Computed values

free-standing (101) slab of tetragonal (P42/nmc) ZrO₂ with 5 cation layers, indexing cell: 3.6 × 3.6 × 5.2 Å, adsorbate: O (as peroxide), coverage per face: 4 O per 45 Å² cell by PBEsol on r2SCAN+rVV10 geometries (remark: not checked against measurements) => γ_surf (mean of both faces, relative to the crystal and free O2 at 0 K) 1.72 J/m^2, relative energy (references: bulk monoclinic P21/c and free O₂, 0 K) 567.5 meV per cation, bulk energy of the parent phase with respect to monoclinic P21/c bulk 78.7 meV per cation, energy of the peroxide-bearing film minus that of the bare film and the O₂ consumed, per added O 0.377 eV, unsigned vacuum potential jump ΔV_vac between opposite faces 0.13 eV